Simulation summary

## TlIn3Br8 (C2/m)
r²SCAN+rVV10 results
E(VB) − E(VB−1): 0.41 eV

## Rb2PdBr3F (Amm2, No. 38)
r²SCAN+rVV10 results
E(VB) − E(VB−1): 0.15 eV

## LuAg5F8 (I-4, No. 82)
r2SCAN results
E(VB) − E(VB−1): 0.34 eV

## Rb4ZrS4 (P42/nmc, No. 137)
r²SCAN+rVV10 results
E(VB) − E(VB−1): 0.00 eV

## Na3PdSc3O8 (R-3m)
r2SCAN results
E(VB) − E(VB−1): 0.10 eV

## ThB4O8 (C2/c, No. 15)
r2SCAN results
E(VB) − E(VB−1): 0.07 eV

## Na4CuAgP2 (C2/m, No. 12)
r2SCAN results
E(VB) − E(VB−1): 0.10 eV

## SrLa2ThN4 (Fmm2, No. 42)
r2SCAN results
E(VB) − E(VB−1): 0.00 eV

## Ba3(SH)4S (P-3m1)
r²SCAN+rVV10 results
E(VB) − E(VB−1): 0.00 eV

## C14H16N2O (P-1)
r²SCAN+rVV10 results
E(VB) − E(VB−1): 0.14 eV

## YAuO3 (Pbcm)
r2SCAN results
E(VB) − E(VB−1): 0.00 eV

## BaYF5 (C2/c)
r2SCAN results
E(VB) − E(VB−1): 0.06 eV